DFT results

At the DFT-r2SCAN level, the Oᵢ-Hᵢ complex in β-Si₃N₄ (net spin 1 μB at charge 0 and 0 μB at charge -1, in a metastable form at charge 0) (remark: one charge is never the lowest (negative U); this method missed its lab check) shows a transition level above valence band (0/-1) of 0.60 eV and a transition level below conduction band (0/-1) of 4.39 eV.
According to DFT (LDA), strontium-doped tetragonal HfO₂ (space group P42/nmc) with Sr on 3.12% of its cation sites and compensating vacancies on 1.56% of its O sites (clamped to the polar phase's (111) plane at +2% biaxial strain, in its own lowest orientation, one quasi-random Hf31SrO63 cell) (remark: not checked against measurements; the tetragonal cell is distorted, and is tetragonal only on average) has a mean optical permittivity of 5.08.
At the r2SCAN on HSE06 geometries level, Ge on Si's site next to a vacancy of O in alpha-quartz SiO2 [P3221] (charge -1, spin 1/2, about C1 symmetry, nucleus: O with 1 Si at 1.58 Å and 1 Ge at 1.84 Å, 1.84 Å from the atom with the most spin) (remark: a lower, rearranged state exists; in a test radical the isotropic part was over 25% off the all-electron value) shows an isotropic ¹⁷O hyperfine coupling a of -26.5 MHz and an axial ¹⁷O hyperfine coupling b (A∥ = a + 2b) of -3.93 MHz.
According to r2SCAN+rVV10 with spin–orbit coupling, vanadium on Hf's site beside a vacancy of S in free-standing monolayer 1T-HfS2 (remark: such values missed their lab check) has a transition level above valence band (+2/+1) of 0.11 eV, a transition level below conduction band (+2/+1) of 1.46 eV, a transition level relative to the vacuum level (+2/+1) of -6.53 eV, a transition level above valence band (+1/0) of 0.86 eV, a transition level below conduction band (+1/0) of 0.70 eV and a transition level relative to the vacuum level (+1/0) of -5.78 eV.
At the r2SCAN+rVV10 level, HfO₂ in the polar orthorhombic Pca2_1 phase (clamped to the polar phase's (011) plane at -1% biaxial strain, in its own lowest orientation) (remark: not checked against measurements) shows a shortest edge of the pseudocubic cell of 5.020 Å, a middle edge of the pseudocubic cell of 5.037 Å and a longest edge of the pseudocubic cell of 5.179 Å.
At the DFT-HSE06 level, Al on Si's site next to In on Si's site in diamond cubic Si [Fd-3m] (charge -1, spin 1/2, about C3v symmetry, nucleus: Si with 4 Si at 2.35 to 2.36 Å, 5.81 Å from the atom with the most spin, mean of 3 alike) shows a net spin on the atom (in its Voronoi cell) of 0.012 electrons, a net s spin on the atom (in its PAW sphere) of 0.001 electrons and a net p spin on the atom (in its PAW sphere) of 0.005 electrons.
At the HSE06-D3//r2SCAN+rVV10 level, SiMe3(NHSiMe3) adsorbed on bare monoclinic ZrO2(-111) (coverage 0.75 per nm², reacted: split into SiC3H9 (on O) and SiC3H10N (on Zr), 1 Si-N bond opened) (remark: not checked against measurements; other products may be lower) shows a reactive adsorption energy from the gas (negative if exothermic) of -2.45 eV.
According to PBE0-D3(BJ), the gas-phase reaction SiCl4 + NH3 → SiCl3(NH2) + HCl has a magnitude of the transition state's imaginary frequency of 201 cm-1, a N-H distance in the transition state (breaking bond) of 1.106 Å, a Si-Cl distance in the transition state (breaking bond) of 2.879 Å, a Cl-H distance in the transition state (forming bond) of 1.776 Å and a Si-N distance in the transition state (forming bond) of 1.830 Å.
At the DFT-r2SCAN level, a Zn atom (bonded to 3 O; to 4 O without the defect; 1.69 Å from the defect) at an O vacancy (charge 0; the missing O was bonded to 2 In and 1 Zn; nearest metals Zn at 1.7 Å, In at 1.9 Å, In at 2.4 Å, Zn at 2.9 Å and Zn at 3.1 Å) in amorphous InGaZnO₄ cooled from the melt at 270 K/ps (remark: not checked against measurements; a learned potential made the glass; with the core hole its sign may differ) shows an initial-state Zn 1s binding-energy shift (relative to its element's mean in the defect-free film) of 0.63 eV and an initial-state Zn 1s binding-energy shift (relative to the same atom without the defect) of 0.75 eV.
According to scalar-relativistic PBE0, a two-atom system of uncharged Kr and Ru in free space (lowest electronic state found, classical scattering by the repulsive part of the potential, by centre-of-mass energy) (remark: not checked against measurements) has a momentum-transfer cross section (at 100 eV) of 4.68 Å², a momentum-transfer cross section (at 300 eV) of 3.00 Å², a momentum-transfer cross section (at 1000 eV) of 1.64 Å² and a momentum-transfer cross section (at 3000 eV) of 0.857 Å².
According to rev-vdW-DF2//r2SCAN+rVV10, the etch step *AlBr + HBr(g) → *AlBr-Br + H (on 1 N) (HBr splitting its H-Br bond; once the site has reacted with 1 HBr) on bare AlN(10-10) (0.93 nm² cell) (remark: not checked against measurements; a barrierless path may exist) has an activation barrier (from an intermediate) of 0.19 eV and a transition-state energy (relative to the separated reactants) of -0.70 eV.
At the ωB97M-V//ωB97X-D3(BJ) level, the gas-phase reaction Si(CH3)3(N(CH3)2) + Si(NH2)4 → Si(CH3)3(NH2) + Si(NH2)3(N(CH3)2) (second reactant: a molecular model of an amino group; surface modeled: silicon nitride) (remark: not checked against measurements) shows a transition-state enthalpy at 298 K (relative to the separated reactants, singlet path, step 2 of 2) of 103.6 kJ/mol.
At the collision theory for hard spheres 5 Å across level, the homogeneous gas reaction in which IrCl(CO)₂ oxidatively adds SiH₄ to afford IrH(SiH₃)Cl(CO)₂ (remark: not checked against measurements; no saddle was found, and the real rate may be far lower; may be far slower at low pressure) shows a log10 of an upper bound on the rate constant in cm³ molecule⁻¹ s⁻¹ (100 °C, high-pressure limit) of -9.4, a log10 of an upper bound on the rate constant in cm³ molecule⁻¹ s⁻¹ (200 °C, high-pressure limit) of -9.3, a log10 of an upper bound on the rate constant in cm³ molecule⁻¹ s⁻¹ (300 °C, high-pressure limit) of -9.3 and a log10 of an upper bound on the rate constant in cm³ molecule⁻¹ s⁻¹ (400 °C, high-pressure limit) of -9.3.
At the r2SCAN+rVV10 level, NH2 adsorbed on bare C54-TiSi2(001) (coverage 0.64 per nm², intact) (remark: the thin slab distorts; the surface is metastable, as it has a lower form) shows a net Bader charge on the adsorbate of -0.79 e, a work function change on adsorption of -0.24 eV and a magnitude of the adsorbate's Hirshfeld spin moment of 0.00 μB.
At the optB88-vdW//rev-vdW-DF2 level, the elementary step SiCl₃N(C(CH₃)(NCH₃))(CH₃)* → SiCl₂N(C(CH₃)(NCH₃))(CH₃)* + Cl* on CsCl-structured RuSi(110) with mixed Ru/Si termination (remark: not checked against measurements; an adsorbed state has a lower form, perhaps behind a barrier; a lower, chelated state may have been missed) shows a reaction energy (each species adsorbed separately) of -1.39 eV.
According to DFT-r2SCAN, silicon-doped β-Ga₂O₃ (C2/m) at a doping level of 6.3×10²⁰ cm⁻³ (1.67% of the gallium sites) (periodic array of neutral dopants, site beside 4 O, at the undoped r2SCAN lattice, no spin-orbit coupling) (remark: the same calculation in HSE06 missed its lab check) has a computed change in the band gap on doping (between the host-like band edges) of -0.007 eV.
At the r2SCAN+rVV10//rev-vdW-DF2 level, the bond scission of adsorbed CH₂C(O)CHCCH that gives CH₂CCHCCH* and O* on molybdenum (110) (remark: the same calculation in rev-vdW-DF2 missed its lab check) shows an activation barrier from the adsorbed reactant of 0.80 eV.
At the r2SCAN-D4/SMD//B3LYP-D4 level, the aqueous reaction Si(NH₂)₃-OSiH₃ + H₃O⁺ (acid hydrolysis of the Si-O bond, silicon oxynitride cluster model) (3 further explicit waters, etchant at 1 mol/L, associative path) (remark: this method missed its lab check; probably overstates the barrier, as another protonated group would leave first) shows a Gibbs energy barrier at 25 °C (largest rise from the reactants or any minimum reached first) of 102.0 kJ/mol and a log10 of the Eyring rate per bond in s⁻¹ (25 °C, 1 mol/L of etchant) of -5.1.
According to harmonic transition-state theory on RPBE//rev-vdW-DF2, Sc(cyclo[C(CH₂)CHCHCHCH])* → Sc* + cyclo[C(CH₂)CHCHCHCH]* on Al/Sc-terminated Al₃Sc(111) (remark: a much lower path may exist; DFT didn't follow the whole path) has a log10 of the forward rate constant in s⁻¹ (200 °C) of -10.5, a log10 of the forward rate constant in s⁻¹ (300 °C) of -6.3, a log10 of the forward rate constant in s⁻¹ (400 °C) of -3.4 and a log10 of the backward rate constant in s⁻¹ (300 °C, per site at unit coverages) of 6.2.
According to optB88-vdW//rev-vdW-DF2, AlH(CH3)2Cl adsorbed on Al-terminated Al3Ti(110) (remark: the same calculation in rev-vdW-DF2 missed its lab check) has a formation energy (against Al(s), CH4(g), HCl(g) and H2(g)) of -1.43 eV.
According to DFT-HSE06, Taᵢ in 4H-SiC [P6₃mc, #186] (remark: a lower state may be missing; spin-orbit coupling matters here, and is left out; less sure for a partly filled d or f shell; the host's gap may be too narrow; this method missed its lab check) has a transition level above valence band (+3/+2) of 1.11 eV, a transition level below conduction band (+3/+2) of 2.03 eV, a transition level above valence band (+2/+1) of 1.66 eV, a transition level below conduction band (+2/+1) of 1.47 eV, a transition level above valence band (+1/0) of 2.36 eV and a transition level below conduction band (+1/0) of 0.78 eV.
According to rev-vdW-DF2, CHNH(ads) → HCN(ads) + H(ads) on Al-terminated θ-phase CuAl₂(001) (remark: not checked against measurements; the surface itself rearranges) has a reaction energy (each species adsorbed separately) of 0.57 eV.
At the HSE06-D3(BJ)//r2SCAN+rVV10 level, the reaction Zn(tfac)2* + 2 H* (on O) → Zn vacancy holding 2 H + Zn(tfac)2(g) (tfac = trifluoroacetylacetonate) at a top Zn atom (originally bonded to 3 O) on unmodified (101̄0) surface of B4-type (wurtzite) ZnO (1.34 nm² cell) (remark: not checked against measurements; a state may be metastable; crowded by its periodic images) shows a desorption energy of the etch product of 3.07 eV.
At the r2SCAN+rVV10 on r2SCAN geometries level, an extra K atom in hydrogenated amorphous carbon (a-C:H) with 36% H (Fermi level at mid-gap) (remark: not checked against measurements; the glass is a bond-switching model) shows a most stable charge state of 1 e.
According to HISS, the V_{Ga}-F_{N} complex in wurtzite GaN (net spin 1 μB at charge 0 and 0 μB at charge -1) (remark: such values missed their lab check) has an emission width at 0 K (electron capture at charge 0) of 0.46 eV and an emission width at 0 K (hole capture at charge -1) of 0.43 eV.
At the DFT-PBEsol level, Fᵢ in c-In₂O₃ (charge -1) shows a distance from F to In (the 3 nearest In) of 2.23 Å, a stretching force constant between F and In (the 3 nearest In) of 3.1 eV/Å², a distance from F to O (the 3 nearest O) of 2.44 Å, a stretching force constant between F and O (the 3 nearest O) of 4.3 eV/Å², a distance from F to In (the 4th nearest In) of 2.45 Å and a stretching force constant between F and In (the 4th nearest In) of -0.1 eV/Å².
At the r2SCAN+rVV10 level, model 2 of the a-SiO₂/a-InGaZnO₄ interface with a nearby oxygen vacancy (1.8 Å into the amorphous SiO2 from interface 1, total charge 0, reaction: Si-Si + a free H atom → Si• + H-Si, or a bridge of H) (remark: one path at one site in one model; may include a change elsewhere in the stack; not checked against measurements) shows an energy of the initial state relative to the neutral site alone and a free H atom of -0.05 eV, an energy of the transition state relative to the neutral site alone and a free H atom of 0.01 eV and an energy of the final state relative to the neutral site alone and a free H atom of -2.61 eV.
At the r2SCAN+rVV10 level, the band of the antisymmetric Hf-Cl stretch of Cl bonded to Hf (2 modes per cell) at the reacting site after the step HfCl4 → HfCl3* + Cl* on uncovered (111) face of aluminum (1.1 nm² cell) (remark: such values missed their lab check in r2SCAN+rVV10; the product may have lower forms) shows a harmonic wavenumber (intensity-weighted mean) of 359 cm-1.
According to DFT-HSE06, magnesium-doped tetragonal Hf₀.₅Zr₀.₅O₂ (space group P42/nmc) with Mg on 9.38% of its cation sites and compensating vacancies on 4.69% of its O sites (stress-free, one quasi-random Zr15Hf14Mg3O61 cell) (remark: the same calculation in r2SCAN+rVV10 missed its lab check) has a mean static permittivity (at fixed strain) of 36.0, a lowest principal static permittivity (at fixed strain) of 20.2, a middle principal static permittivity (at fixed strain) of 35.6 and a highest principal static permittivity (at fixed strain) of 52.1.
According to DFT-r2SCAN, Se on As's site in CuAu-ordered GaAlAs2 [P-4m2] (an ordered alloy) has a Bader charge of the Se atom (defect charge +1) of -1.23 e.
At the LAK on r2SCAN geometries level, a Ga atom (neighbours O at 1.81, 1.85 and 1.89 Å; nearest metal Ga at 2.86 Å; 1.91 Å from the defect) with the most spin in its sphere at an O vacancy (charge +1; the missing O was bonded to 2 In and 1 Ga; nearest metals Ga at 1.9 Å, In at 2.1 Å, In at 2.7 Å, Ga at 3.5 Å and Ga at 3.5 Å) in amorphous indium gallium oxide with an atomic In:Ga ratio of 1:2 (remark: not checked against measurements; a learned potential made the glass; the isotropic part lacks core polarization; this form is never the stable one in HSE06) shows an isotropic ⁶⁹Ga hyperfine coupling of 1263 MHz, a principal ⁶⁹Ga hyperfine value (smallest in size) of 1200 MHz, a principal ⁶⁹Ga hyperfine value (middle in size) of 1201 MHz and a principal ⁶⁹Ga hyperfine value (largest in size) of 1388 MHz.
At the transition-state theory on ωB97M-V//r2SCAN+rVV10 level, the reaction Mg(C5H5)2(g) + H* → MgC5H5* + C5H6(g) (exchange with a surface group; the molecule's C atom bonds to the surface group's H atom, and the rest of the molecule stays on the surface) at a surface N adatom on H-covered Al0.25Ga0.75N(0001)-2×2 with N adatoms (1.04 nm² cell) (remark: not checked against measurements; a higher saddle may lie on the way; one random arrangement of the alloy; the products lie above the transition state; the saddle covers only a later part of the step) shows a log10 of the rate constant of crossing the barrier in s⁻¹ (from the start of the path, 700 °C) of 5.1, a log10 of the rate constant of crossing the barrier in s⁻¹ (from the start of the path, 900 °C) of 6.5 and a log10 of the rate constant of crossing the barrier in s⁻¹ (from the start of the path, 1100 °C) of 7.4.